r2SCAN gives a (111) slab of orthorhombic MnFe4 [Fmmm, #69] a surface energy γ of 2.33 J/m^2.
r2SCAN predicts that a (151) slab of orthorhombic FePd4Pt5 [Cmmm, #65] has a surface energy γ of 1.68 J/m^2.
r2SCAN+rVV10 gives a (010) slab of monoclinic K2Sn2S5 [C2/c, #15] a surface energy γ of 0.32 J/m^2.
r2SCAN gives a (121) slab of orthorhombic Co2N [Pnnm, #58] a surface energy γ of 1.36 J/m^2.
r2SCAN predicts that a (130) slab of orthorhombic Ti3GaO [Cmcm, #63] has a surface energy γ of 1.68 J/m^2.
r2SCAN predicts that the (001) surface of BaAlGe5O2N7 [P1] (remark: may be polar) has a surface energy γ of 1.47 J/m^2.
r2SCAN gives a (10-12) slab of hexagonal SrCuBi [P6_3/mmc, #194] a surface energy γ of 0.66 J/m^2.
r2SCAN gives a (100) slab of orthorhombic Y12MgCo5 [Immm, #71] a surface energy γ of 1.00 J/m^2.
r2SCAN predicts that a (301) slab of cubic Rb2Pb2O3 [I2_13, #199] (remark: may be polar) has a surface energy γ of 0.48 J/m^2.
r2SCAN predicts that the (0001) surface of Ti2AlC MAX phase [P63/mmc] has a surface energy γ of 2.16 J/m^2.
r2SCAN gives a (110) slab of tetragonal LiAlTiO4 [P4_322, #95] a surface energy γ of 1.22 J/m^2.
r2SCAN gives a (100) slab of inverse Heusler Fe2CoAl a surface energy γ of 2.33 J/m^2.
r2SCAN gives a (101) slab of monoclinic CaCoSi2 [P2_1/m, #11] (no spin) a surface energy γ of 1.24 J/m^2.
r2SCAN gives a (10-10) slab of C40 TaSi2 [P6_422, #181] a surface energy γ of 2.40 J/m^2.
r2SCAN predicts that a (331) slab of half-Heusler ZrIrAs (remark: may be polar) has a surface energy γ of 1.90 J/m^2.
r2SCAN predicts that a (110) slab of orthorhombic Co2Si3 [Pcca, #54] (no spin) (remark: perhaps lowered by a distortion) has a surface energy γ of 1.24 J/m^2.
r2SCAN+rVV10 predicts that a (101) slab of monoclinic Zn3SeS2 [Cc, #9] has a surface energy γ of 0.64 J/m^2.
r2SCAN predicts that a (102) slab of tetragonal Ga2SiS [I-42d, #122] has a surface energy γ of 0.82 J/m^2.
r2SCAN+rVV10 predicts that a (101) slab of orthorhombic BaTeS3 [Pnma, #62] has a surface energy γ of 0.39 J/m^2.
r2SCAN predicts that a (13-1) slab of monoclinic RbSbO2 [C2/c, #15] has a surface energy γ of 0.26 J/m^2.
r2SCAN predicts that the (201) surface of LaTi2Pd2 [C2/m] has a surface energy γ of 1.26 J/m^2.
r2SCAN gives a (111) slab of tetragonal Cu3SbTe4 [I-42m, #121] a surface energy γ of 0.30 J/m^2.
r2SCAN predicts that a (0001) slab of hexagonal Zr4InC3 [P6_3/mmc, #194] has a surface energy γ of 1.75 J/m^2.
r2SCAN gives the (311) surface of MgCr2O4 [Fd-3m] a surface energy γ of 2.03 J/m^2.